polar orthorhombic (Pca21) ZrO2 with Ca on 3.12% of the cation sites and compensating vacancies on 1.56% of the O sites ((001) film at +3% biaxial strain, one quasi-random Zr31CaO63 cell, uniform polarization reversal through the tetragonal structure) was studied in DFT (PBEsol) (remark: not checked against measurements; the tetragonal structure is no minimum here, so the path may pass by others), where its energy of the reversed state relative to the start, with the dopants left in place equals 7.6 meV per formula unit and its spontaneous polarization (half the charge switched along c) equals 37.4 μC/cm². Within DFT (PBEsol), Sc- and F-doped o-HfO2 (Pca2₁), Sc on 6.25% of cation sites and F on 3.12% of anion sites (unstressed, a single quasi-random Hf30Sc2O62F2 supercell, uniform P reversal in which polar and spacer layers trade places) (remark: not checked against measurements) is found to have an energy of the reversed state relative to the start, with the dopants left in place of 34.4 meV per formula unit and a spontaneous polarization (half the charge switched along c) of 52.2 μC/cm².